Simulation summary

Mo5N6Ta [#12], +2.4% [010] uniaxial strain by PBEsol → longest N–X distance (X = first-shell neighbor) 2.211 Å, mean transverse normal strain -0.632 %
CoFe [R-3m] by PBEsol → lattice constant a 2.435 Å, c-axis length 24.08 Å, ρ_calc 9.246 g/cc, mean nearest-neighbour distance 2.428 Å [experiment: CoFe (wairauite, Pm-3m): density 8.23 g/cm³ (calculated from X-ray cell)]
potassium tetrabromopalladate (K2PdBr4) [#123], at the lattice parameters of K2PdCl4 by HSE06@PBE → calculated minimum vertical band gap 2.394 eV
NiCu3 [R-3m], -1% biaxial strain in the (0001) plane by MEAM (force field) → E_strained − E_unstrained 2.368 meV atom⁻¹, mean in-plane stress (negative in compression) -3.383 GPa
Na6OS5 [#157], -1.5% (0001) biaxial strain, out-of-plane dimension fixed by PBEsol → E_strained − E_unstrained 2.262 meV atom⁻¹, mean in-plane stress (negative in compression) -1.110 GPa
Ag4GdLaSn4 [#99], +1% (110) biaxial strain by PBEsol (remark: doubtful) → DOS near EF (about ±0.2 eV) 0.577 states/eV per atom, spin polarization near the Fermi level -34.28 %
BaO6SrZr2 [#38] by r2SCAN (remark: doubtful) → hole effective mass (harmonic mean over directions) 1.321 m0
MnNi5PdPt [#47] by r2SCAN → DOS near EF (about ±0.2 eV) 0.885 states/eV per atom, spin polarization near the Fermi level -63.35 %, highest spin moment of any atom 3.757 μ_B